Simulation summary

formula, case, theory, remark, k_B T² d ln k_des/dT for molecular desorption at 250 °C [eV], "lg(k_des/s⁻¹), molecular desorption, T = 150 °C", "lg(k_des/s⁻¹), molecular desorption, T = 250 °C", "lg(k_des/s⁻¹), molecular desorption, T = 350 °C"
"SiOCH, modeled as methylated amorphous SiO2 with 2.8 Si-CH3 and 1.4 OH per nm²", "RuO4 adsorbed on a full inhibitor layer of pivalic acid (bound by tBuCOOH + OH* → C5H9O2* + H2O; 0.7 per nm²), 1.45 nm² supercell", transition-state theory on HSE06-D3(BJ)//r²SCAN+rVV10, not checked against measurements; one patch of a glass that a learned potential made; the slab may have a lower form; with estimated vibrations, 0.56, 8.7, 10.0, 10.8